Simulation summary

According to finite-field PBEsol, those unreacted N-H bonds that were held in place (22 per cell) around the step N-H* + SiMe3Cl → N-SiMe2Cl* + CH4 on β-Si3N4(0001) with 6.0 NH2 and 6.0 NH per nm² (1.5 nm² cell) (remark: not checked against measurements; each bond is taken as a local mode) has a total IR int. of their str. modes (before step, out-of-plane E-field) of 222 km/mol.

At the finite-field PBEsol level, those unreacted O-H bonds that were held in place (4 per cell) around the step O-H* + SiHCl3 → O-SiHCl2* + HCl on a-SiO₂ surface at a coverage of 4.1 OH/nm² (cell area 1.5 nm²) (remark: not checked against measurements; one small patch, and a learned potential made the glass; each bond is taken as a local mode) shows a total IR int. of their str. modes (before step, out-of-plane E-field) of 33 km/mol.

At the finite-field PBEsol level, those unreacted Si-H bonds that were held in place (9 per cell) around the step Si2H6(g) → SiH3* + SiH3* (at two bonded surface atoms (bare Si and bare Ge)) on otherwise H-covered Si(110) (1.3 nm² cell) (remark: not checked against measurements; each bond is taken as a local mode) shows a total IR int. of their str. modes (before step, out-of-plane E-field) of 65 km/mol.

At the finite-field PBEsol level, those unreacted Ge-H bonds that were held in place (8 per cell) around the step B2H6(g) → BH3* + BH3(g) (at two bonded surface atoms (bare Ge and bare Ge)) on otherwise hydrogen-covered germanium (110) face (cell area 1.4 nm²) (remark: not checked against measurements; each bond is taken as a local mode) shows a total IR int. of their str. modes (before step, out-of-plane E-field) of 119 km/mol.